At the revTPSS level, CaCdAsBr in Pmm2 shows an electron effective mass m* of 0.24 m_e.

According to revPBE, WMoS2Se2 in Pm (under biaxial strain of -4.5% in the (001) plane, other dimensions fixed) (remark: doubtful) has an electron effective mass m* of 0.41 m_e.

According to DFT (LDA), 2H-WSSe in P6_3mc has an electron effective mass m* of 0.46 m_e.

According to DFT (PBEsol), Al2AsSb in P-4m2 (+3% biaxial strain in the (001) plane, other dimensions held) has an electron effective mass m* of 0.08 m_e.

According to revPBE, KNaH2Se2 in Pm has an electron effective mass m* of 0.32 m_e.

According to DFT (PBEsol), Ba2ZrTiO6 in P4/mmm (-0.5% (100) biaxial strain) (remark: doubtful) has an electron effective mass m* of 0.66 m_e.

At the RPBE level, Li2TaNbO6 in R3 (+0.75% (10-10) biaxial strain) (remark: doubtful) shows an electron effective mass m* of 2.99 m_e.

According to DFT (PBEsol), Zr3SiO8 in P2/m (keeping the Sn3SiO8 lattice) has an electron effective mass m* of 0.67 m_e.